Calculated properties

formula, space group, case, method, remark, result
"Be-Sn codoped zincblende AlN with 12.5% and 12.5% of the cations replaced, respectively", -, "stress-free, one quasi-random Al36Be6Sn6N48 cell", HSE06 on r2SCAN+rVV10 geometries, not checked against measurements, "VBM relative to wurtzite, aligned at the anions -0.30 eV; CBO with respect to the wurtzite phase (anion-aligned, positive if higher than in wurtzite) 0.06 eV"
reaction MoCp2Cl2(g) + 5/7 (CH3)3CNH2(g) → Mo(s) + 16/7 CpH(g) + 5/7 CH3CN(g) + 2 HCl(g), -, -, optB88-vdW//rev-vdW-DF2, "this method missed its lab check, putting depositions too far uphill", "electronic energy change of the reaction, ΔE 3.54 eV; reaction Gibbs energy at 200 °C with all gaseous species at partial pressures of 1 bar 0.61 eV; reaction Gibbs energy at 300 °C with all gaseous species at partial pressures of 1 bar 0.09 eV; reaction Gibbs energy at 400 °C with all gaseous species at partial pressures of 1 bar -0.42 eV"
cubic titanium monocarbide, No. 225, point defect In_{i}, r2SCAN meta-GGA, not checked against measurements; it pushes an atom of C off its site, solution energy of In relative to bulk In 9.21 eV
ZnF on Pt(111), -, -, r2SCAN+rVV10//rev-vdW-DF2, the same calculation in rev-vdW-DF2 missed its lab check, "ΔEf (vs. Zn(s), HF(g), H2(g)) -1.38 eV"
transition state for the gas-phase protolysis reaction Al(C2H5)2Cl + HCl → Al(C2H5)Cl2 + C2H6, -, singlet path, ωB97X-D3(BJ), -, unsigned imaginary frequency νi 670 1/cm; q_Hirshfeld (first reactant fragment) -0.07 e
amorphous Ga2O3, -, "O atom (bonded to 3 Ga at 1.79 to 1.95 Å), defect-free, quenched sample 8", r2SCAN meta-GGA, such values missed their lab check; a learned potential made the glass, C_Q(¹⁷O) 5.07 MHz; electric-field-gradient (EFG) asymmetry η 0.30
"β-Si3N4(10-10) (4.5 NH2 nm⁻², 4.5 NH nm⁻²) covered with 6.0 nm⁻² of adsorbed HCl", -, "reaction HCl(g) → HCl(surface, split or whole), 1.32 nm² cell", r2SCAN+rVV10, not checked against measurements, "coverage-averaged reaction energy, 0 → this coverage -1.14 eV; mean ΔE_rxn from 4.5 nm⁻² up to this coverage -0.87 eV"
gaseous AsO(OH)2, -, name: dihydroxooxoarsenic, G0W0@ωB97X-D3(BJ)//ωB97X-D3(BJ), not checked against measurements, "binding energy of occupied level 19, counted from the highest, with levels of like energy grouped 31.8 eV; binding energy of occupied level 20, counted from the highest, with levels of like energy grouped 32.8 eV"
amorphous HfO2 between TiN(001) electrodes with 5.2 more O per nm², -, Ti atom (bonded to 5 N at 2.00 to 2.13 Å and 1 F at 2.17 Å; bonded to the added F; 4.1 Å into the electrode from the electrode's other outer plane) at interstitial F (2.3 Å into the electrode from the electrode's outer plane) in a stack, LAK ΔSCF on r2SCAN geometries, "atoms' shifts narrowly missed their lab check; one small model of the interface; the stack has a lower, rebuilt form; includes a wider rearrangement of the stack; atoms move off their sites; a lower structure may be missing", "EB(Ti 2p, with defect) − EB(Ti 2p, same atom without defect) -0.09 eV"
gaseous Ga(OH)3, -, name: trihydroxogallium, binary-encounter-Bethe (BEB) theory on G0W0 levels//ωB97X-D3(BJ), not checked against measurements, E(σ_max) for electron-impact ionization 96 eV
δ-phase ZnCl2(100), -, "reaction Zn(tfac)2* → Zn vacancy + Zn(tfac)2(g) (tfac = trifluoroacetylacetonate) at a top Zn atom (originally bonded to 4 Cl), 1.82 nm² cell", rev-vdW-DF2//r2SCAN+rVV10, not checked against measurements; a state may be metastable, etch product desorption energy 1.46 eV
amorphous phase of In-Ga-Zn-O with 3:2:1 cation stoichiometry, -, "O atom (bonded to 2 In and 1 Ga; 2.82 Å from the defect) at an O vacancy holding one H (charge +1; as H on metal; the missing O was bonded to 2 In and 2 Ga; nearest metals Ga at 1.8 Å, Ga at 2.1 Å, In at 2.5 Å, In at 2.6 Å and In at 3.6 Å)", r2SCAN meta-GGA, such values missed their lab check; a learned potential made the glass, C_Q(¹⁷O) 6.14 MHz; electric-field-gradient (EFG) asymmetry η 0.24
reaction ScSi(s) + SiHCl3(g) → ScCl3(s) + 2 Si(s) + 1/2 H2(g), -, -, rev-vdW-DF2, not checked against measurements, "electronic energy change of the reaction, ΔE -2.81 eV; reaction Gibbs energy at 200 °C with all gaseous species at partial pressures of 1 bar -2.22 eV; reaction Gibbs energy at 300 °C with all gaseous species at partial pressures of 1 bar -2.10 eV; reaction Gibbs energy at 400 °C with all gaseous species at partial pressures of 1 bar -1.99 eV"
a-GaZnO (Ga:Zn = 1:1), -, "Zn atom (bonded to 4 O at 1.85 to 2.12 Å), defect-free, quenched sample 4", HSE06 on r2SCAN geometries, such values missed their lab check; a learned potential made the glass, ⁶⁷Zn quadrupole coupling constant (C_Q) 27.0 MHz
gallium(III) nitride, -, "F_{i}–Mg_{Ga} complex, charge 0, Cs symmetry, local vibrational mode: the 6th highest of 6, in a phonon gap", r2SCAN meta-GGA, -, kinetic energy fraction of the mode localized on a Ga neighbor at 2.71 Å from the defect Mg 0.02; inclination to the c axis of the motion of the magnesium atom in the defect 83 deg
amorphous In-Zn oxide (In:Zn = 1:5), -, "Zn atom (neighbours O at 1.86, 1.87 and 1.92 Å; nearest metal Zn at 2.75 Å; 2.21 Å from the defect) at an O vacancy (charge +2; the missing O was bonded to 4 Zn; nearest metals Zn at 2.2 Å, Zn at 2.2 Å, Zn at 2.3 Å, Zn at 2.6 Å and In at 2.9 Å)", r2SCAN meta-GGA, "not checked against measurements; a learned potential made the glass; without the cell's charged background, about 0.2 eV higher per unit of positive charge; with the core hole its sign may differ", initial-state Zn 1s core-level binding energy shift relative to the Zn average in the defect-free film 0.91 eV; initial-state Zn 1s core-level shift (CLS) from the same atom's binding energy in the pristine structure 1.11 eV